Calculated properties

The reaction ZrBr2* + 2 F* → Zr vacancy + ZrF2Br2(g) at a top Zr atom (originally bonded to 6 F) on ZrF₄ in the amorphous phase (1.39 nm² supercell) was studied in rev-vdW-DF2//r2SCAN+rVV10 (remark: not checked against measurements; one site of one small amorphous model), where its desorption energy (E_des) of the etch product equals 1.94 eV.
gaseous MnMe(CO)2 (name: dicarbonyl(methyl)manganese) was studied in binary-encounter-Bethe (BEB) theory on G0W0 levels//ωB97X-D3(BJ) (remark: not checked against measurements), where its ionization rate constant Kiz for Maxwellian electrons at Te = 2 eV equals 7.2e-16 m³/s, its ionization rate constant Kiz for Maxwellian electrons at Te = 3 eV equals 4e-15 m³/s, its ionization rate constant Kiz for Maxwellian electrons at Te = 5 eV equals 2e-14 m³/s and its ionization rate constant Kiz for Maxwellian electrons at Te = 10 eV equals 9.5e-14 m³/s.
Within PBEsol ΔSCF on r2SCAN+rVV10 geometries, a Hf atom (in C8H25HfN4; bonded to 4 N, and to 2 O of the surface) of reacted Hf(NMe2)4 (split into C6H18HfN3 (on O) and C2H7N (with H from the slab, with no bond to the surface)) on GaN(10-10) with one OH adsorbed at each top-layer Ga site and one H at each top-layer N site (θ = 1.01 nm⁻²) (remark: not checked against measurements; other products may be lower; less sure for a transition metal in a compound) is found to have a Hf 4f7/2 core-level shift referenced to Hf bound to 4 N in gaseous TDMAH of -0.53 eV.
The etch step Cl2(g) → Cl (on a further Ge) + Cl (on the site's own Ge and its neighbour Ge), with the surface's Ge-Ge and Ge-Ge (the named bond) parted (the first reaction of Cl2 near the Ge-Ge chain bond of (*Ge)(*GeH)2GeCl) on H-terminated Ge(110) (one H per surface Ge atom) (cell area 1.36 nm²) was studied in rev-vdW-DF2//r2SCAN+rVV10 (remark: r2SCAN+rVV10 missed its lab check on barriers; another bond may react more easily), where its barrier height ΔE‡ above the adsorbed pre-reaction complex equals 0.45 eV, its E(TS) − E(separated reactants) equals 0.16 eV, its reverse activation barrier equals 1.01 eV and its overall activation barrier ΔE‡ (largest uphill difference between any state and a subsequent one) equals 0.45 eV.
Within harmonic transition-state theory on r2SCAN+rVV10//rev-vdW-DF2, SiH₂I₂* dissociation into SiHI₂* and H* on Si-terminated CoSi₂(111) with 5.4 preadsorbed Co atoms per nm² (supercell area of 1.12 nm²) (remark: the same calculation in rev-vdW-DF2 missed its lab check on clean surfaces' barriers; may include the slab's own magnetism; an adsorbed state may be short-lived; it may split as it lands; no saddle was found on the path) is found to have a log10 of the rate constant of the forward reaction in s⁻¹ at 200 °C of 12.7, a log10 of the rate constant of the forward reaction in s⁻¹ at 300 °C of 13.0 and a log10 of the rate constant of the forward reaction in s⁻¹ at 400 °C of 13.1.
Ti5Si3 (space group P63/mcm) (Mn5Si3-type structure, in shear on (01-10) along [0001], other stresses relaxed) was studied in PBEsol, where its true shear stress τ at γ = 1.4% equals 1.40 GPa, its true shear stress τ at γ = 3.5% equals 3.47 GPa, its true shear stress τ at γ = 7% equals 6.79 GPa, its true shear stress τ at γ = 10.5% equals 9.91 GPa, its true shear stress τ at γ = 14% equals 12.9 GPa and its true shear stress τ at γ = 17.5% equals 15.5 GPa.
molecular N₂ trapped interstitially in an amorphous In/Ga/Zn oxide, In:Ga:Zn = 5:1:3 (sites beside voids, averaged) was studied in r2SCAN + transition-state theory (remark: a learned potential made the glass; not checked against measurements; a lower hop is often missed; one hop doesn't show how mobile it is), where its lg of the lowest-barrier N₂ hop rate in s⁻¹ at 100 °C and charge 0 equals -6.7, its lg of the lowest-barrier N₂ hop rate in s⁻¹ at 250 °C and charge 0 equals -1.3 and its lg of the lowest-barrier N₂ hop rate in s⁻¹ at 400 °C and charge 0 equals 1.7.
A surface Si atom (bonded to 3 N, and to N of the adsorbate; 0.4 Å below the adsorbate-free surface's top heavy atom) beside intact adsorbed N2 on clean (0001) surface of β-Si₃N₄ (θ = 0.67 nm⁻²) was studied in HSE06 ΔSCF on r2SCAN+rVV10 geometries (remark: its lab check passed, but had no case like this; the surface is metastable, as it has a lower form), where its Si 2p3/2 core-level binding energy (CLBE, from the surface's pre-adsorption vacuum level, aligned to one measured peak) equals 107.62 eV and its Si 2p3/2 CLS relative to the substrate component equals 0.81 eV.
An O atom (in C10H24N3O3W; bonded to H and O; accepting 2 H bonds from O, donating an H bond to O) of the adsorbed product of the step O-W(NtBu)2(NMe2)* + O3 → O-W(NtBu)2(NMeCH2-OOOH)* (earlier: W(NtBu)2(NMe2)2 binds at O-H and loses NMe2 as HNMe2) on α-cristobalite SiO2(101) with 4.9 single silanols per nm² (coverage 0.61 per nm²) was studied in r2SCAN on r2SCAN+rVV10 geometries (remark: the product may have lower forms), where its ground-state partial charge on O from Bader analysis equals -0.70 e.
Within r2SCAN, Ia-3 In₂O₃ with 9.5×10²⁰ Re atoms/cm³ occupying 3.12% of the In positions (periodically repeated neutral dopants, site with 6 O neighbors and point symmetry -3, r2SCAN lattice constants of the pristine host, no SOC) (remark: not checked against measurements) is found to have a shift ΔE of the lowest CBM-derived majority-spin level upon doping of -0.377 eV, a spectral weight of the lowest sublevel of the split conduction band edge (majority spin) of 10 %, a doping-induced conduction band edge shift ΔEc for the second split level from the bottom (majority spin) of 0.042 eV and a majority-spin spectral weight of the second-lowest split conduction-band-edge level of 89 %.
The point defect K_Al in Al₃Sc (space group Pm-3m, no. 221) (Δμi ≤ 0 and vacancy E_f ≥ 0 as the only bounds on the rich limits, no limits from other compounds) was studied in PBEsol on r2SCAN geometries (remark: not checked against measurements), where its K impurity formation energy in the Al-rich limit, referenced to bulk K equals 4.12 eV and its K impurity formation energy in the Sc-rich limit, referenced to bulk K equals 3.49 eV.
Within rev-vdW-DF2, the band of the antisymmetric C-H stretch of CH3 bonded to Si (6 modes per cell) at the reacting site after the step O-H* + SiMe3(NMe2) → O-SiMe3* + HNMe2 on bixbyite Y₂O₃(111) hydroxylated to 3.1 bridging OH groups per nm² (1.9 nm² surface cell) (remark: not checked against measurements; the product may have lower forms) is found to have an infrared intensity I⊥ (per cell, field perpendicular to the surface plane) of 29 km/mol.